DFT results

At the r2SCAN level, Sr2PdAl7 in P-4m2 shows a L* (CIELAB colour) of 81, an a* of 0.00, a b* value of -1 and a chroma in the CIE L*a*b* colour space of 1.
At the r2SCAN level, Ba3Pt2Ga2 in Immm shows a L* (CIELAB colour) of 74, an a* of 0.00, a b* value of 2 and a chroma in the CIE L*a*b* colour space of 2.
According to r2SCAN, Pd6Ga2Sb in P-62m has a L* (CIELAB colour) of 80, an a* of -3, a b* value of 3 and a chroma in the CIE L*a*b* colour space of 4.
At the r2SCAN level, CaPdPtSi2 in I-4m2 shows a L* (CIELAB colour) of 81, an a* of 1, a b* value of 18 and a chroma in the CIE L*a*b* colour space of 18.
According to r2SCAN, Ca3Rh4Ga4 in I-43m has a L* (CIELAB colour) of 78, an a* of 8, a b* value of 7 and a chroma in the CIE L*a*b* colour space of 11.
According to r2SCAN, LiIr5Be6 in Immm has a L* (CIELAB colour) of 76, an a* of 1, a b* value of -2 and a chroma in the CIE L*a*b* colour space of 2.
According to r2SCAN, CaRuO3 in R-3c has a L* (CIELAB colour) of 54, an a* of -2, a b* value of -7 and a chroma in the CIE L*a*b* colour space of 7.
According to r2SCAN, Ca2Rh5Ga2Ge in P4/mbm has a L* (CIELAB colour) of 76, an a* of 0.00, a b* value of 6 and a chroma in the CIE L*a*b* colour space of 6.
According to r2SCAN, La3Pd2CuAl3 in P-62m has a L* (CIELAB colour) of 81, an a* of -2, a b* value of 5 and a chroma in the CIE L*a*b* colour space of 5.
According to r2SCAN+rVV10, Au3Sn2Sb2 in C2/m has a L* (CIELAB colour) of 87, an a* of -2, a b* value of 2 and a chroma in the CIE L*a*b* colour space of 2.
According to r2SCAN, Rh2InGe in Pmmn has a L* (CIELAB colour) of 78, an a* of -1, a b* value of 6 and a chroma in the CIE L*a*b* colour space of 7.
At the r2SCAN level, IrPdIn2 in P4/mmm shows a L* (CIELAB colour) of 74, an a* of 0.00, a b* value of 3 and a chroma in the CIE L*a*b* colour space of 3.